Computed values

Mg4I5Br3 in Cm was studied in MACE-MPA-0+D3(BJ) (machine-learned potential), where its formation energy equals -1.54 eV atom⁻¹. Within LDA, the (001) NiPd surface in C2/m (13.0 Å film) is found to have a density of states within about 0.2 eV of the Fermi energy of 1.652 states/eV per atom, a spin polarization P close to the Fermi level of -76.21 % and a max. atomic spin moment m_s of 0.824 Bohr magnetons. Within PET-OMat-S (machine-learned potential), CuAg in P3m1 is found to have an elastic modulus C44 of 26.51 GPa, an isotropic Poisson ratio (VRH) of 0.373, a speed of sound (longitudinal, polycrystalline) of 3.951 km/s, an isotropic aggregate V_S of 1.776 km/s and an elastic-constant Debye temperature T_D of 241.9 K. Vanadium substituting for tungsten (site 2 of 4) in ordered WGe0.75Si1.25 in Cm (1 in 12) was studied in optB88-vdW, where its density of states within about 0.4 eV of the Fermi energy equals 0.203 states/eV per atom. A (0001) surface slab of Hf3Sc (about 10 Å thick, with Cd for the outermost Hf) was studied in PBE, where its calculated electronic band gap equals 0.00 eV. Within HSE06, the (11-20) surface of Al2AsBi in P3m1 (8.5 Å film) is found to have a calculated direct band gap of 1.622 eV. Within AM05, the (001) B27 TiSi surface (10.0 Å film) is found to have a density of states within about 0.2 eV of the Fermi energy of 0.856 states/eV per atom. Within PBE, the (11-20) GeSi2 surface in P3m1 (7.9 Å film, hydrogen-capped) is found to have a surface energy referenced to the bulk and molecular H2 of 0.188 J/m2.